Nb₂TiC₂ (R3̄m) / r2SCAN, harmonic / lowest Γ-point optical phonon frequency (r2SCAN, negative if imaginary): 123 cm⁻¹ / highest q = 0 phonon frequency from the analytic part of the r2SCAN dynamical matrix: 654 cm⁻¹ / r2SCAN minimum phonon frequency ω_min over cell-doubling modes (< 0 if imaginary): 73 cm⁻¹ / largest-magnitude imaginary frequency in the r2SCAN phonon spectrum (shown as negative, 0 if none): 0 cm⁻¹ / highest r2SCAN phonon frequency: 679 cm⁻¹ / ⟨ωph⟩ (r2SCAN): 382 cm⁻¹
Sr2Rh3Ga (R-3m) / G₀W₀@r2SCAN / inelastic lifetime τ of 2 eV electrons in the G0W0 approximation: 6.3 fs / λ_IMFP of electrons at an energy of 2 eV (G0W0): 3.6 nm / λ_IMFP of electrons at an energy of 5 eV (G0W0): 0.9 nm / quasihole lifetime at 2 eV from one-shot GW: 2.5 fs / inelastic mean free path (IMFP) of 2 eV holes from G₀W₀: 0.5 nm
Zn₃PdHo₄ (P4/mmm) / r²SCAN / E_form: -0.55 eV/atom
SnHg₂Se₄ (I4̄), temperature: 300, grain: 20, mass of: Hg, mass: 89.0 / Boltzmann equation in r2SCAN+rVV10, with Hg's mass set to 89 / average lattice thermal conductivity at 300 K (BTE, r2SCAN) with the atomic mass of one element changed: 1.45 W m⁻¹ K⁻¹ / maximum directional κL at 300 K from the r2SCAN phonon Boltzmann transport equation with one element's mass modified: 1.63 W m⁻¹ K⁻¹ / minimum over directions of the lattice thermal conductivity κl at 300 K from r2SCAN Boltzmann transport with mass substitution on one element: 1.10 W m⁻¹ K⁻¹ / lattice thermal conductivity anisotropy κ_max/κ_min at 300 K with one element's mass changed (BTE, r2SCAN): 1.47 / direction-averaged κL at 300 K without isotope scattering (r2SCAN phonon BTE, modified atomic mass for one element): 1.47 W m⁻¹ K⁻¹ / r²SCAN BTE mode-averaged phonon linewidth normalized by frequency at 300 K with mass substitution on one element: 3.00 %